[r2SCAN+rVV10] In2 P4 S12 Sr1 in P2: ρ_calc = 3.01 g/cc, decomposition energy ΔEd (compound minus competing phases) = 58 meV per atom, atomisation energy per atom = 3.73 eV per atom
[r²SCAN] ordered Ti₃In₀.₅Ga₀.₅ in Fm3̄m: ρ_calc = 5.70 g/cc, decomposition energy ΔEd (compound minus competing phases) = 34 meV per atom, atomisation energy per atom = 4.41 eV per atom, DOS at the Fermi level = 0.83 per eV per atom
[r²SCAN] delafossite copper tantalum nitride: ρ_calc = 9.14 g/cc, decomposition energy ΔEd (compound minus competing phases) = 147 meV per atom, atomisation energy per atom = 6.04 eV per atom
[HSE06] CrSi2-type HfSn₂: ρ_calc = 10.36 g/cc, decomposition energy ΔEd (compound minus competing phases) = -20 meV per atom
[r²SCAN] Al1 Ba1 O6 Sr1 Ta1 in F4̄3m: ρ_calc = 7.17 g/cc, decomposition energy ΔEd (compound minus competing phases) = 11 meV per atom, atomisation energy per atom = 6.55 eV per atom
[r2SCAN+rVV10] ordered Ba₀.₅Ca₀.₅YF₅ in Cmc2₁: ρ_calc = 4.74 g/cc, decomposition energy ΔEd (compound minus competing phases) = 21 meV per atom, atomisation energy per atom = 5.99 eV per atom
[r2SCAN+rVV10] Sb2 Se2 Te1 in R3m: ρ_calc = 6.03 g/cc, decomposition energy ΔEd (compound minus competing phases) = 10 meV per atom, atomisation energy per atom = 2.91 eV per atom
[r²SCAN] B2 Pa1 in P6/mmm: ρ_calc = 11.69 g/cc, decomposition energy ΔEd (compound minus competing phases) = -125 meV per atom, atomisation energy per atom = 6.94 eV per atom, DOS at the Fermi level = 0.49 per eV per atom